The recoil ejection of H from the surface of Si(100)-(2×1), with one NH2 and one H on each dimer, and every NH2 on the same side of the row (kick along the outward normal to the H atom, which has 1 H-Si bond to the surface and lies 0.89 Å below the highest atom, 1.18 nm² cell at 0 K, one trajectory after a recoil of 3.684 eV) was studied in r²SCAN molecular dynamics, where its outward normal displacement of H at t = 2.14 fs equals 0.53 Å, its outward normal displacement of H at t = 4.89 fs equals 1.06 Å, its outward normal displacement of H at t = 8.94 fs equals 1.57 Å and its outward normal displacement of H at t = 14.64 fs equals 2.07 Å.
Within rev-vdW-DF2, H absorbed at a subsurface interstitial site of the Mo/Si-terminated tetragonal MoSi2(110) surface (5 H adatoms per cell (9.3 nm⁻²), the most weakly bound one moved to its preferred site between 2.15 and 4.3 Å deep while the rest remain adsorbed) is found to have a max. host atom displacement (combined effect of all H in the cell) of 0.22 Å and an elastic energy stored in the cell's host lattice by all its hydrogen atoms of 0.41 eV.
Within r²SCAN+rVV10, the reaction N-H* + HfCl4 → N-HfCl3* + HCl (first ligand exchange) on aminated monoclinic HfO2(001), with 3.8 bridging NH2 and 3.8 bridging OH per nm² (1.06 nm² slab cell) (remark: this method missed its lab check on barriers; other bonds change too; the path ends above the lowest product, and the step's own rise may be far lower) is found to have an overall energy barrier including desorption (largest rise from any state to a later one) of 2.16 eV.
Within RPBE//rev-vdW-DF2, the reaction AlClF2* → AlF2* + Cl* on Al-terminated D023-ZrAl3(110) (remark: this method puts whole depositions too far uphill) is found to have an energy of reaction with all species adsorbed separately of 0.11 eV.
Within DFT-r2SCAN, an interstitial C atom in titanium boride TiB2 (No. 191) (additional low-energy C_i geometry, neighbours B ×2 and Ti ×3, nearest pristine-lattice B site at 1.61 Å) is found to have a q_Bader(C) of -1.88 e and a C Bader volume of 8.9 Å3.
Within r²SCAN+rVV10, hydroxylated α-Al2O3(1-102), with 4.1 terminal OH and 4.1 bridging OH per nm², after adsorbing 4.9 HCl per nm² (lateral cell area of 1.22 nm²) (remark: from a provisional projection; the starting surface has a lower form) is found to have a mean ICOHP of the intact O–Al back bonds before modification, for surface O bonded to 1 H of the added atoms of -5.54 eV and a mean ICOHP of the intact O–Al back bonds after modification, for surface O bonded to 1 added H of -4.06 eV.
Within DFT-r2SCAN, a Zn atom (bonded to 5 O and 1 H; to 6 O without the defect; 1.98 Å from the defect) at interstitial H (charge -1; as H on metal; nearest metals In at 1.8 Å, Zn at 2.0 Å, Ga at 2.7 Å, In at 2.8 Å and Zn at 2.9 Å) in amorphous In-Ga-Zn oxide (In:Ga:Zn = 3:1:2) (remark: such values missed their lab check; a learned potential made the glass; usually not the lowest form at this charge; includes a lasting rearrangement of the glass) is found to have an electric quadrupole interaction constant C_Q(⁶⁷Zn) of 15.0 MHz and a η (EFG) of 0.25.
A surface O atom (bonded to H and 2 La; 0.2 Å above the adsorbate-free surface's top heavy atom) beside reacted XeF2 (split into Xe (with no bond to the surface) and 2 × F (on La)) on La2O3(0001) (hexagonal, hydroxylated, 10.0 OH/nm²) (surface coverage 0.83 nm⁻²) was studied in r²SCAN ΔSCF on r²SCAN+rVV10 geometries (remark: its lab check passed, but had no case like this; one of several forms of this termination; the surface is metastable, as it has a lower form; the substrate's O line converged slowly; other products may be lower), where its O 1s initial-state shift vs. the substrate line equals 0.59 eV.
the reaction Ir(acac)(CO)2* → Ir(acac)(CO)* + CO* on Ir(111) precovered with 2.5 acac per nm² (1.61 nm² cell, acac: acetylacetonate) was studied in harmonic transition-state theory on RPBE//rev-vdW-DF2 (remark: may be too fast, as any rise to the separated fragments isn't counted; the reactant is unbound in this method, so this means little), where its log10 kf(200 °C) in s⁻¹ equals 13.0, its log10 kf(300 °C) in s⁻¹ equals 13.1 and its log10 kf(400 °C) in s⁻¹ equals 13.1.
A surface N atom (bonded to 3 Si; 2.0 Å below the adsorbate-free surface's top heavy atom) beside reacted BCl3 (split into BCl2 (on N) and Cl (on Si)) on clean β-Si3N4(10-10) slab (surface coverage 0.76 nm⁻²) was studied in r²SCAN on r²SCAN+rVV10 geometries (remark: other products may be lower), where its Bader charge on N in the ground state equals -2.31 e and its Q_Bader of N (final state, incl. core-hole charge) equals -1.74 e.
the protolytic elimination of HCl from GeCl4 + CH3C(O)OH to form GeCl3OC(CH3)(O) in the gas phase was studied in transition-state theory with Eckart tunneling on ωB97M-V//ωB97X-D3(BJ) (remark: this method missed its lab check on rates), where its log₁₀ of the rate coefficient in cm³ molecule⁻¹ s⁻¹ at 100 °C in the high-pressure limit equals -23.3, its log₁₀ of the rate coefficient in cm³ molecule⁻¹ s⁻¹ at 200 °C in the high-pressure limit equals -21.5, its log₁₀ of the rate coefficient in cm³ molecule⁻¹ s⁻¹ at 300 °C in the high-pressure limit equals -20.3 and its log₁₀ of the rate coefficient in cm³ molecule⁻¹ s⁻¹ at 400 °C in the high-pressure limit equals -19.4.
A gain peak (mostly the antisymmetric C-H stretch of CH3 bonded to N; the lower in wavenumber of 2 such) in the infrared difference spectrum (after less before, reacting groups only, field normal to the surface, 20 cm-1 line width) of the step Hf(NMe2)4 → Hf(NMe2)3* + NMe2* on clean germanium (100) surface with p(2×2) dimer buckling (lateral cell size 1.3 nm²) was studied in r²SCAN+rVV10 (remark: not checked against measurements; the product may have lower forms), where its per-cell gain in infrared absorption intensity, given as that of one equally tall line equals 13 km/mol.
gas-phase ligand exchange between GaF3 and SiH(CH3)3 to form GaHF2 and SiF(CH3)3 was studied in ωB97M-V//ωB97X-D3(BJ) (remark: not checked against measurements), where its enthalpy of reaction at 298 K equals -105.7 kJ mol⁻¹, its free enthalpy of reaction ΔrG at 100 °C and 1 bar equals -108.0 kJ mol⁻¹, its free enthalpy of reaction ΔrG at 200 °C and 1 bar equals -108.7 kJ mol⁻¹, its free enthalpy of reaction ΔrG at 300 °C and 1 bar equals -109.4 kJ mol⁻¹ and its free enthalpy of reaction ΔrG at 400 °C and 1 bar equals -110.2 kJ mol⁻¹.
the TaN/o-Hf0.5Zr0.5O2/TaN stack in short circuit ((001)-oriented Pca2_1 film, Ta-terminated (111) electrodes) (8 cation planes thick, ordered alloy, rock-salt TaN strained to fit the film, abrupt single-domain model, polarization counted from cubic fluorite, with 1 O added for each outermost cation at its top interface, polarized away from the top interface) was studied in TASK on r²SCAN+rVV10 geometries (remark: not checked against measurements), where its Ez in the film (+z along the out-of-plane polarization) equals 5.6 MV/cm.
Within RPBE//rev-vdW-DF2, the surface reaction CH3OH_ads → CH3O_ads + H_ads on Ru(0001) with 2.9 × 10¹⁴ cm⁻² of preadsorbed CH2CHCH2 (simulation cell of 1.02 nm² in the surface plane) (remark: it binds differently on the clean surface) is found to have a ΔEa,app (covered − clean), with gas-phase reference states of 0.25 eV.
An In atom (bonded to 5 O; 3.58 Å from the defect) at an O vacancy holding one H (charge +1; as H on metal; the missing O was bonded to 2 In and 1 Ga; nearest metals Ga at 1.7 Å, In at 2.2 Å, In at 2.3 Å, In at 3.6 Å and In at 3.7 Å) in amorphous In-Ga-O with In:Ga = 1:1 was studied in HSE06 on r²SCAN geometries (remark: such values missed their lab check, which had only other elements; a learned potential made the glass), where its ¹¹⁵In nuclear quadrupole coupling constant (C_Q) equals 153 MHz.